Formula & Space group & System & Functional & Remark & Result \\
\hline
bond scission CH$_{3}$OH(a) → CH$_{3}$O(a) + H(a) on Ru(10-15) with an ethylbenzene adlayer of 1.8 molecules/nm² & - & 1.69 nm² cell, PhEt: ethylbenzene & harmonic transition-state theory on RPBE//rev-vdW-DF2 & - & log10 of the reverse reaction rate per site in s⁻¹ at unit coverages and 300 °C 3.6 \\
Ge(111), with one H on each top Ge atom & - & etch step (*Ge)2GeF2 + F2(g) → (*Ge)GeF3 + *GeF (F2 breaking the Ge-Ge back bond; once the site has reacted with 1 HF), 1.25 nm² cell & rev-vdW-DF2//r2SCAN+rVV10 & not checked against measurements; a ligand bridges two atoms, which the equation doesn't show; other bonds change too & ΔE (separated reactants → product) -4.75 eV \\
Ge1 Te1 & R3m, no. 160 & polar rhombohedral structure, uniaxial tension along [2-1-10], other stresses relaxed & PBEsol & the same calculation in r2SCAN missed its lab check; in r2SCAN an instability sets in before the peak & ideal tensile strength (first maximum of the true stress) 8.73 GPa \\
Mo5 Si3 & I4/mcm, no. 140 & W$_{5}$Si$_{3}$ structure, under uniaxial tensile stress along [001] & RPBE & past the first instability in r2SCAN & true stress in tension at 40% strain 27.4 GPa; true stress in tension at 42.5% strain 27.1 GPa; true stress in tension at 45% strain 26.5 GPa \\
α-cristobalite SiO2(101) with 4.9 single silanols per nm² & - & O atom (in CHCuO2; bonded to C and Cu; one of 2 alike) of the adsorbed product of the step O-Cu(hfac)* + HCOOH → O-Cu(O2CH)* + Hhfac (earlier: Cu(hfac)2 binds at O-H and loses hfac as Hhfac), coverage 0.61 per nm² & r2SCAN+rVV10 & the product may have lower forms & d_O-C 1.26 Å; d_O-Cu 2.01 Å; height h above the top non-H atom of the adsorbate-free slab 1.4 Å \\
bare tetragonal SrTiO3(001), SrO-ended & - & ordered monolayer of the amine C10H6F17N (R-NH2 → RNH2*, R = 1H,1H,2H,2H-perfluorodecyl) & optB88-vdW on rev-vdW-DF2 geometries & not checked against measurements; a small difference, which magnifies errors & ΔE$_{rxn}$ per additional molecule for a coverage change from 1.65 to 2.20 nm⁻² (exothermic if negative) -1.5 eV; ΔE$_{rxn}$ per additional molecule for a coverage change from 2.20 to 3.30 nm⁻² (exothermic if negative) -1.8 eV \\
Ta in place of one Mo atom in the top plane of the Mo(111) surface & - & - & RPBE on rescaled rev-vdW-DF2 geometries & the same calculation in rev-vdW-DF2 missed its lab check on pure metals & E$_{sub}$ (Ta replacing Mo, solid Ta and Mo as references) -0.12 eV; impurity segregation energy, E(this site) − E(same site type 5.2 Å deep) 0.24 eV \\
amorphous In-Ga-Zn oxide (In:Ga:Zn = 2:3:1) & - & O atom (bonded to 3 In and 1 Ga at 1.92 to 2.63 Å), defect-free, quenched sample 4 & r2SCAN & such values missed their lab check; a learned potential made the glass & NQCC C_Q for ¹⁷O 2.49 MHz; asymmetry parameter of the nuclear quadrupole interaction 0.74 \\